Calculations on AlSb (P42/mnm, no. 136) with PBEsol+D3(BJ) yield a calculated band gap of 0.77 eV. In the lab, AlSb (sphalerite, F-43m) shows a band gap of 1.58 eV (300 K, indirect).

Calculations on the (110) surface of MnFe3CoNi (P4mm) (6.9 Å film) with MEAM (force field) yield a surface energy of 2.07 J/m2.

With PBEsol, we obtain for a Cd dopant on a Ga site in CoGaB2O6 (R-3, no. 148) (substituted fraction x = 1/4) a substitution energy of 2.97 eV.

With GAM, we obtain for a neutral Au vacancy (site 2 of 3) in Au8In (C2/m) (27-atom cell) a density of states within about 0.4 eV of the Fermi level of 0.280 states/eV per atom.

With r2SCAN+D3(BJ), we obtain for Cs2NaVO4 (P21/m, no. 11) (remark: doubtful: it includes the strain energy of another functional's geometry) an energy of formation of -2.42 eV/atom.

With PBEsol, we obtain for the (11-20) surface of Nb2V2CN3 (P3m1) (5.8 Å film) a work function of 3.94 eV.

With HISS, we obtain for the Heusler ScPd2In (110) surface (4.6 Å thin film) (remark: doubtful: it includes the strain energy of another functional's geometry) a surface energy of 1.24 J/m2.

With HSE06+D3(BJ), we obtain for a neutral Se vacancy defect (site 4 of 4) in In5Ga3Se4S4 (P1, no. 1) (calculated in a cell of 32 atoms) a calculated widest gap near the Fermi level of 1.132 eV and a calculated gap between filled and empty levels of 1.132 eV.

With PBEsol+SOC, we obtain for the EuHgPb (10-10) surface (P63mc, no. 186) (4.3 Å thin film) a surface energy of 0.81 J/m2.

With r2SCAN, we obtain for Sn2Cd6TeSSe6 (Amm2, no. 38) an energy of formation of -0.55 eV/atom.

With SevenNet-0 (machine-learned potential), we obtain for SnSi7Ge8 (P3m1, no. 156) an energy of formation of 0.01 eV/atom.

Calculations on the Ti6Sn2O (0001) surface (P-3m1, no. 164) (4.7 Å thin film) with r2SCAN yield a surface energy of 1.89 J/m2.

Calculations on Sc4As3Se (Pm-3m, no. 221) with PBEsol yield a calculated band gap of 0.00 eV.

Calculations on a Co dopant on a Cr site in L12 CrPd3 (substituted fraction x = 1/8) with PBEsol yield a density of states within about 0.4 eV of the Fermi level of 1.236 states/eV per atom, a spin polarisation near the Fermi level of 13.82 % and a largest spin moment on one atom of 3.083 μB.

With optPBE-vdW, we obtain for VTe3 (P21/m) a density of states within about 0.2 eV of the Fermi level of 0.565 states/eV per atom, a spin polarisation near the Fermi level of 31.46 % and a largest spin moment on one atom of 0.756 μB.

With r2SCAN, we obtain for a Hf dopant on a Lu site in trigonal LuH3 (substituted fraction x = 1/6) a lattice constant a of 6.037 Å, a lattice constant c of 6.277 Å, a mean distance from the doped site to its 11 nearest neighbours of 2.101 Å and a change in volume per atom of -3.657 %.

With LC-ωPBE, we obtain for Na4Cd4AsP3 (P-43m, no. 215) a calculated band gap of 5.17 eV.

Calculations on Pb substituting for Ga in MgGa3 (Pm-3m) (1 in 24) with PBEsol yield a lattice constant a of 4.181 Å, a mean distance from the doped site to its 12 nearest neighbours of 3.105 Å and a change in volume per atom of 3.412 %.

With optPBE-vdW, we obtain for the SrAgIn2 (11-20) surface (R-3m, no. 166) (7.0 Å thin film) a work function of 3.73 eV.

Calculations on neutral La on the Al site in MgLa2Al (P4/mmm, no. 123) (32-atom supercell, referenced to the pure elements) with LDA (remark: doubtful: it includes the strain energy of another functional's geometry) yield a defect formation energy of 0.71 eV.

Calculations on a Hf dopant on a Ti site in TiMoCu (P4/nmm, no. 129) (substituted fraction x = 1/8) with HSE06 yield a density of states within about 0.4 eV of the Fermi level of 0.396 states/eV per atom.

With LDA, we obtain for Mn3Cr5Fe3Si5 (R3m) (remark: doubtful) a density of states within about 0.4 eV of the Fermi level of 1.064 states/eV per atom, a spin polarisation near the Fermi level of 34.62 % and a largest spin moment on one atom of 2.098 μB.

With r2SCAN, we obtain for Pt4Pd4Bi (I4/mmm, no. 139) a lattice constant a of 8.520 Å and a lattice constant c of 3.965 Å.

With HISS, we obtain for a (010) thin film of MnB4 (roughly 11 Å in thickness, outermost B sites occupied by Ga) (remark: doubtful) a work function of 4.28 eV.

With MS-B86bl, we obtain for a 2D sheet of TiSn3S2Se6 (Cm, no. 8) (2L) (remark: doubtful) an electron affinity of 5.63 eV.

With MACE-MPA-0 (machine-learned potential), we obtain for Ni5Ru3Si12 (C222, no. 21) (remark: doubtful: the cell and its end members may not have kept one structure) an energy of mixing from Ru2Si3 and Ni2Si3 in the P-4c2 structure of 12.12 meV/atom.

With r2SCAN, we obtain for a Sn dopant on a Sb site in NaGeSb (P63mc, no. 186) (substituted fraction x = 1/8) (remark: doubtful) a net spin moment of the cell of 0.219 μB and a largest spin moment on one atom of 0.031 μB.

Calculations on ScZr4N4 (I4/m, no. 87) with PBEsol yield a density of states within about 0.4 eV of the Fermi level of 0.361 states/eV per atom.

Calculations on a neutral Sc vacancy defect in Sc2PAs (P63/mmc, no. 194) (32-atom supercell, referenced to the pure elements) with PET-OMAD-S (machine-learned potential) yield a defect formation energy of 5.81 eV.

Calculations on ThRuSi3 (I4mm, no. 107) with r2SCAN+SOC yield a density of states within about 0.4 eV of the Fermi level of 0.343 states/eV per atom.

With r2SCAN, we obtain for Sc3Pd2Al3Si (P-62m) a calculated band gap of 0.00 eV.

Calculations on the Al5P3As2 (100) surface (C2, no. 5) (13.2 Å thin film) with PET-MAD-S 1.6 (machine-learned potential) yield a surface energy of 1.59 J/m2.